Computed values

r²SCAN run on Ba2Ge (P-62m), (0001) surface finished: γ_surf = 0.49 J/m²
PBE0 run on monoclinic OF₇P (Pm) finished: magnetization M = 0.00 μB per atom
strained cells' levels (r²SCAN, without spin-orbit coupling) run on Ba4BiNSe (I4mm), temperature: 600, bands: hse06, carriers: holes, doping: 19 finished: DP constant for holes = 1.3 eV
r²SCAN run on hexagonal niobium nitride (NbN) (P-62m), (11-21)-oriented surface finished: γ_surf = 2.72 J/m²
r²SCAN, with a core hole run on hexagonal NbAlLi₂O₄ (P6₃/mmc), element: O finished: average O 1s binding energy (core-hole method) = 530.88 eV, largest O 1s core-level shift between any two sites = 0.14 eV
r²SCAN run on Ba2Te7O16 (C2), (100) surface finished: γ_surf = 0.34 J/m²
HSE06 run on rock-salt AgBr (Fm-3m) finished: heat of formation = -0.49 eV atom⁻¹; vs expt.: formation enthalpy -100 kJ/mol (298 K)
r²SCAN run on monoclinic IrNiMg₂O₆ (P2₁/c) finished: density ρ = 6.73 g cm⁻³, formation energy with respect to competing phases = 89 meV/atom, cohesive energy Ec = 4.93 eV atom⁻¹, DOS at the Fermi level = 0.05 per eV per atom
HSE06 run on cubic Os₃Ge₄As₃ (Im-3m) finished: calculated Eg (direct) = 1.48 eV
r²SCAN run on V2WC3 (P63/mmc) finished: shear modulus = 261 GPa, tensile modulus = 625 GPa
r²SCAN+U run on CuBe4CoO6 (R3m) finished: heat of formation = -2.37 eV atom⁻¹
HSE06 run on montroydite (mercuric oxide) (Pnma) finished: calculated Eg (direct) = 2.92 eV